Computed values

HSEsol run on alpha-quartz GeO2 [P3121], Al on Ge's site next to F on O's site, in its lowest form at each charge (remark: not checked against measurements) finished: relaxation volume ΔV_rel of the 0 charge state = 4.5 Å^3, slope of the defect formation energy versus biaxial strain in the (001) plane (tensile positive) for charge state 0 = -17 meV/%, dE_f/dε for uniaxial stress ∥ [100] (ε > 0 in tension, q = 0, min. over orientations) = -20 meV/%, highest slope of formation energy vs. tensile strain among defect orientations, uniaxial stress along [100], charge 0 = 5 meV/%
RPBE on rescaled rev-vdW-DF2 geometries run on F absorbed interstitially just under the (100) surface of Ir, F: 1.7 at./nm², strongest-binding site 2.15–4.3 Å deep (remark: the same calculation in rev-vdW-DF2 missed its lab check on pure metals; the real surface reconstructs, unlike this one) finished: formation energy of absorbed fluorine from HF(g) with ½ H2(g) as byproduct (negative means exothermic) = 6.83 eV, energy relative to adsorbed F = 6.59 eV
DD-PBE0 on HSE06 geometries run on α-Al2O3, Al-site Hf adjacent to O-site N, charge +1, spin 1/2, about C1 symmetry, nucleus: Hf with 5 O at 1.97 to 2.14 Å and 1 N at 2.16 Å, part of the defect, 2.16 Å from the atom with the most spin finished: N↑ − N↓ in the atom's Voronoi cell = 0.015 electrons
HISS run on AlN, Al-site Mn, net spin moment: 3 μB for charge +1, 4 μB for charge 0 (remark: such values missed their lab check) finished: reorganization energy in charge state +1, from the optimized geometry of charge state 0 = 0.76 eV, HR factor, q = +1, starting at the q = 0 geometry = 9.6, effective vibrational energy ħΩ of the charge +1 state along the +1/0 configuration coordinate = 71 meV, reorganization energy in charge state 0, from the optimized geometry of charge state +1 = 0.90 eV, HR factor, q = 0, starting at the q = +1 geometry = 11, effective vibrational energy ħΩ of the charge 0 state along the +1/0 configuration coordinate = 74 meV
DFT (PBEsol) run on orthorhombic PdSi [Pnma], MnP structure with b < a < c, under uniaxial tensile stress in the [001] direction finished: σ_true at 1% tensile strain = 1.26 GPa, σ_true at 2.5% tensile strain = 3.01 GPa, σ_true at 5% tensile strain = 5.17 GPa, σ_true at 7.5% tensile strain = 7.86 GPa, σ_true at 10% tensile strain = 9.89 GPa, σ_true at 12.5% tensile strain = 11.3 GPa
HISS run on H_i defect in amorphous In-Sn oxide, cation ratio In:Sn = 9:1 (remark: a learned potential made the glass; not checked against measurements) finished: site-to-site spread (SD) of the lowest single-hop O–O proton transfer barrier, q = +1 = 0.29 eV
r2SCAN+rVV10 run on a shorted capacitor of wurtzite AlN (0001) between Ti-ended TiN(111) electrodes, 8 cation planes thick, rock-salt TiN strained to fit the film, abrupt single-domain model, with 2/3 N added for each outermost cation at its top interface, polarized toward the top interface (remark: not checked against measurements) finished: normal component of the electric field within the film (negative if directed against the polarisation) = 4.8 MV/cm
binary-encounter-Bethe (BEB) theory on G0W0 levels//ωB97X-D3(BJ) run on gaseous Cl2O, name: dichlorine monoxide (remark: not checked against measurements) finished: ⟨σ_ion v⟩ for Maxwellian electrons at kT_e = 2 eV = 1.2e-16 m³/s, ⟨σ_ion v⟩ for Maxwellian electrons at kT_e = 3 eV = 1.2e-15 m³/s, ⟨σ_ion v⟩ for Maxwellian electrons at kT_e = 5 eV = 9e-15 m³/s, ⟨σ_ion v⟩ for Maxwellian electrons at kT_e = 10 eV = 5.1e-14 m³/s
r2SCAN+rVV10 run on single Cd atom on free-standing monolayer 1H-WSe2 with one Se of the top layer substituted by O, at the saddle point for penetration through the sheet finished: deformation energy of the sheet = 6.17 eV
PBE0-D3(BJ)//ωB97X-D3(BJ) run on gas-phase ligand exchange Sc(acac)3 + BH3 → ScH(acac)2 + BH2OC(CH3)(CHC(CH3)(O)), acac: acetylacetonate (remark: not checked against measurements) finished: 298 K enthalpy of the transition structure for elementary step 2 of 2 on the singlet PES relative to infinitely separated reactants = 88.0 kJ/mol
harmonic transition-state theory on RPBE//rev-vdW-DF2 run on the reaction MoO2Br2* → MoO2Br* + Br* on Si-terminated Mo3Si(110) precovered with 5.9 I per nm², 1.35 nm² cell (remark: the layer rearranges into a higher form than its reference, and a lower one may exist; the barrier may be far too high, as the path may not begin at the reactant's lowest pose; only an estimate, as no saddle converged; may be too fast, as any rise to the separated fragments isn't counted; the reactant is unbound in this method, so this means little) finished: decadic logarithm of the forward rate coefficient in s⁻¹ at 200 °C = 8.4, decadic logarithm of the forward rate coefficient in s⁻¹ at 300 °C = 9.1, decadic logarithm of the forward rate coefficient in s⁻¹ at 400 °C = 9.6
r2SCAN on HSE06 geometries run on cubic O3Y2, Y-site Ge adjacent to a vacancy on the Y sublattice, charge -1, spin 1/2, on the Y site with 6 O at a mean 2.28 Å and the Y site with 6 O at a mean 2.28 Å, about C1 symmetry, nucleus: Y with 6 O at 2.20 to 2.49 Å, 2.21 Å from the atom with the most spin (remark: this charge is never the stable one) finished: N↑ − N↓ in the atom's Voronoi cell = -0.013 electrons
PBE0-D3(BJ)/SMD//B3LYP-D4 with no outer waters run on the aqueous conversion of [Fe(C6H19N4)(OH)(H2O)2]³⁺ (distorted octahedral, sextet, ligand bound by 3 amine N, protonated at amine N) to [Fe(C6H20N4)(OH)2(H2O)]³⁺ (square pyramidal, sextet, ligand bound by 2 amine N, protonated at amine N ×2), balanced by liquid water; ligand, in any protonation state: triethylenetetramine (remark: not checked against measurements) finished: ΔG⦵ at 25 °C = 17.2 kJ/mol
r2SCAN meta-GGA run on amorphous InGaZnO4 of low density (5.24 g/cm³), metal atom (of those within 4 Å) whose 1s level changes most at an O vacancy (charge +2) (remark: such values missed their lab check; a learned potential made the glass; some sites include a lasting rearrangement of the glass) finished: mean absolute ⁷¹Ga quadrupolar coupling constant C_Q over 8 sites where that atom is Ga = 32.2 MHz, smallest magnitude of the ⁷¹Ga quadrupole coupling constant C_Q over 8 sites where the metal is Ga = 6.5 MHz, max abs(C_Q) of ⁷¹Ga for 8 sites with Ga as that atom = 61.9 MHz, site-to-site variation (1σ) in the magnitude of the ⁷¹Ga nuclear quadrupole coupling constant C_Q among 8 gallium sites = 19.8 MHz
harmonic transition-state theory on rev-vdW-DF2 run on elementary step AlH2F* + * → AlH2* + F* on NiAl(100) with Al termination (remark: this method missed its lab check on barriers) finished: decadic logarithm of the forward rate coefficient in s⁻¹ at 200 °C = 8.4, decadic logarithm of the forward rate coefficient in s⁻¹ at 300 °C = 9.0, decadic logarithm of the forward rate coefficient in s⁻¹ at 400 °C = 9.5, 300 °C reverse rate constant per site at unit coverages, log10(k/s⁻¹) = 7.5, base-10 logarithm of the reactive sticking coefficient at 300 °C = 0.0
r2SCAN meta-GGA run on amorphous ternary oxide containing gallium and zinc in a mole ratio of 5 to 1, Ga atom (bonded to 4 O; 3.59 Å from the defect) at an O vacancy (charge 0; the missing O was bonded to 2 Ga and 1 Zn; nearest metals Ga at 1.4 Å, Ga at 1.6 Å, Zn at 2.3 Å, Ga at 2.8 Å and Ga at 3.2 Å) (remark: not checked against measurements; a learned potential made the glass; with the core hole its sign may differ) finished: Ga 1s binding energy shift in the initial-state approximation, relative to the Ga mean in the pristine film = -0.16 eV, ΔEB(Ga 1s, initial state) with respect to the same site in the defect-free cell = -0.14 eV
HSE06 on r2SCAN geometries run on amorphous ternary oxide containing gallium and zinc in a mole ratio of 1 to 5, O atom (bonded to 1 Ga and 3 Zn; 3.11 Å from the defect) at interstitial H (charge -1; as a hydroxyl; nearest metals Zn at 2.4 Å, Zn at 2.5 Å, Zn at 2.5 Å, Zn at 2.8 Å and Zn at 3.1 Å) (remark: such values missed their lab check; a learned potential made the glass; it may ionize in a larger cell; metals trap two of the electrons, and in HSE06 such forms are almost never as stable as charge +1; the sign means little, as η is near 1) finished: NQCC C_Q for ¹⁷O = -1.78 MHz
LAK ΔSCF on r2SCAN geometries run on amorphous ternary oxide containing indium and zinc in a mole ratio of 5 to 1, O atom (of those within 4 Å) whose 1s level changes most at interstitial H (charge -1) (remark: not checked against measurements; a learned potential made the glass; without the cell's charged background, about 0.2 eV higher per unit of positive charge; some sites aren't minima in HSE06; some sites include a lasting rearrangement of the glass; most sites probably have a lower form) finished: mean O 1s binding energy of 30 sites minus that of all O atoms in the defect-free film = -0.29 eV, ΔBE(O 1s) relative to the O mean in the defect-free film (min of 30 sites) = -1.03 eV, maximum ΔEB(O 1s) over 30 sites, referenced to the mean for O in the defect-free film = 0.40 eV, average O 1s chemical shift for oxygen bonded to 3 In (11 sites, relative to the mean oxygen binding energy in the defect-free film) = -0.52 eV, O 1s core-level binding energy shift relative to the O average in the defect-free film, averaged over the 9 sites bonded to 3 In and 1 Zn = -0.13 eV, average O 1s chemical shift for oxygen bonded to 4 In (7 sites, relative to the mean oxygen binding energy in the defect-free film) = -0.13 eV
r2SCAN on r2SCAN+rVV10 geometries run on fluorinated monoclinic HfO2(-111) with a surface F density of 18.3 × 10¹⁴ cm⁻², Co atom (bonded to 7 C) of intact adsorbed CoCp(CO)2, coverage = 0.76/nm2 (remark: the surface is metastable, as it has a lower form; a bond of the surface opens) finished: Bader charge on Co in the ground state = 0.61 e, Q_Bader of Co (final state, incl. core-hole charge) = 0.48 e, extra electrons in the adsorbate's Bader volumes with the core hole relative to the ground state (overestimate of charge transfer) = 0.08
RPBE run on Nb diffusion along the coincidence interface of Ir(111) with Ti-terminated TiN(111), matched at 16:13 surface cells, rotated by 13.9°, TiN strained by 0.8% and 0.8% (remark: the same calculation in r2SCAN missed its lab check; an idealized interface; metastable, as the host can rebuild around the defect) finished: Em of the substitutional Nb–Ir vacancy pair along [-101] = 2.69 eV, Em of the substitutional Nb–Ir vacancy pair along [1-21] = 2.69 eV
ωB97X-D3(BJ) run on prereaction adduct in the vapor-phase silylation InCl3 + Si2Cl6 → In(SiCl3)Cl2 + SiCl4, spin-zero state finished: indium–chlorine distance for the bond that the reaction cleaves = 2.31 angstrom, Mayer bond order (MBO) of the In–Cl bond cleaved during the reaction = 0.95, length of the Si-Si bond cleaved in the reaction = 2.34 angstrom, MBO(Si–Si), bond broken by the reaction = 0.89, r(In–Si) for the bond made in the reaction = 3.83 angstrom, Mayer bond order (MBO) of the In–Si bond created during the reaction = 0.00
r2SCAN meta-GGA run on a-InGaZnO (In:Ga:Zn = 1:3:2), O atom (bonded to 2 Ga and 1 Zn; 2.73 Å from the defect) at an O vacancy with one H 2.5 Å away (charge -1; as H on metal; the missing O was bonded to 2 In, 1 Ga and 1 Zn; the metals nearest to the vacant site are In at 1.8 Å, In at 1.9 Å, Ga at 2.3 Å, Zn at 2.5 Å and Zn at 3.7 Å) (remark: such values missed their lab check; a learned potential made the glass; metals trap two of the electrons, and in HSE06 such forms are almost never as stable as charge +1) finished: NQCC C_Q for ¹⁷O = -3.44 MHz, quadrupolar asymmetry = 0.79
r2SCAN-D4//ωB97X-D3(BJ) run on gas-phase dissociative electron attachment e⁻ + Pd(OH)(hfac) → Pd(OH)⁻ + hfac, hfac: hexafluoroacetylacetonato (remark: not checked against measurements) finished: reaction threshold energy from thermochemistry at 0 K = 1.96 eV
G0W0@ωB97X-D3(BJ)//ωB97X-D3(BJ) run on gaseous AlF(NH2)2, name: diamidofluoroaluminium (remark: not checked against measurements) finished: IE of occupied level 2, numbered from the top with degenerate levels merged = 10.6 eV, IE of occupied level 3, numbered from the top with degenerate levels merged = 13.8 eV, IE of occupied level 4, numbered from the top with degenerate levels merged = 14.7 eV, IE of occupied level 5, numbered from the top with degenerate levels merged = 14.8 eV, IE of occupied level 6, numbered from the top with degenerate levels merged = 16.5 eV, IE of occupied level 7, numbered from the top with degenerate levels merged = 16.7 eV